Computed values

At the DFT (r2SCAN) level, MnPa2S5 [Pbam] shows a nearest neighbours (Mn–S) of 2.51 Å and a nearest neighbours (Pa–S) of 2.78 Å.
At the DFT (r2SCAN) level, In1 Ni2 Pr2 [P4/mbm] shows a nearest neighbours (Ni–Ni) of 2.45 Å, a nearest neighbours (Pr–Ni) of 2.93 Å and a nearest neighbours (Ni–In) of 3.03 Å.
According to DFT (r2SCAN), O1 Pu1 Sn1 [P4/nmm] has a nearest neighbours (Pu–O) of 2.32 Å and a nearest neighbours (Sn–Sn) of 3.07 Å.
According to DFT (r2SCAN), Nb1 O8 Se2 Y1 [Cmce] has a nearest neighbours (Se–O) of 1.71 Å, a nearest neighbours (Nb–O) of 1.80 Å and a nearest neighbours (Y–O) of 2.33 Å.
According to DFT (r2SCAN), PbTcO3 [Fd-3m] has a nearest neighbours (Tc–O) of 1.98 Å and a nearest neighbours (Pb–O) of 2.61 Å.
According to r²SCAN+rVV10, Ag1 Fr1 Mg1 S2 [Cmme] has a nearest neighbours (Ag–S) of 2.37 Å, a nearest neighbours (Mg–S) of 2.46 Å and a nearest neighbours (Fr–S) of 3.62 Å.
According to DFT (r2SCAN), Ca1 Ga2 Ni1 Rh1 [I-4m2] has a nearest neighbours (Ni–Ga) of 2.41 Å, a nearest neighbours (Rh–Ga) of 2.41 Å and a nearest neighbours (Ca–Ga) of 3.17 Å.
At the DFT (r2SCAN) level, RbKRh2O4 [P-6m2] shows a nearest neighbours (Rh–O) of 2.09 Å, a nearest neighbours (K–O) of 2.64 Å and a nearest neighbours (Rb–O) of 2.75 Å.
According to r²SCAN+rVV10, Y2AtCl2 [C2/m] has a nearest neighbours (Y–Cl) of 2.71 Å and a nearest neighbours (Y–At) of 3.25 Å.
According to r²SCAN+rVV10, Bi5 Sb1 Y6 [C2/m] has a nearest neighbours (Y–Sb) of 3.11 Å and a nearest neighbours (Y–Bi) of 3.14 Å.
At the r²SCAN+rVV10 level, CaSb2 [Pnma] shows a nearest neighbours (Sb–Sb) of 2.90 Å and a nearest neighbours (Ca–Sb) of 3.29 Å.
According to DFT (r2SCAN), Sc4Ni2RhZn [R-3m] has a nearest neighbours (Sc–Rh) of 2.73 Å, a nearest neighbours (Sc–Ni) of 2.74 Å and a nearest neighbours (Sc–Zn) of 2.80 Å.
According to DFT (r2SCAN), O6 Sn1 Sr2 Y1 [P2₁/c] has a nearest neighbours (Sn–O) of 2.06 Å, a nearest neighbours (Y–O) of 2.22 Å and a nearest neighbours (Sr–O) of 2.52 Å.
At the r²SCAN+rVV10 level, C₁₀H₈CoN₂S₂ [C2/c] shows a nearest neighbours (H–C) of 1.08 Å, a nearest neighbours (N–C) of 1.35 Å, a nearest neighbours (C–C) of 1.37 Å, a nearest neighbours (C–S) of 1.73 Å and a nearest neighbours (N–Co) of 2.00 Å.
At the DFT (r2SCAN) level, Ti3P-type Nb₃Si [P4₂/n] shows a nearest neighbours (Nb–Si) of 2.58 Å.
At the r²SCAN+rVV10 level, C₄H₄Cl₄O₃ [P2₁/c] shows a nearest neighbours (C–H) of 1.09 Å, a nearest neighbours (C–O) of 1.38 Å and a nearest neighbours (C–Cl) of 1.78 Å.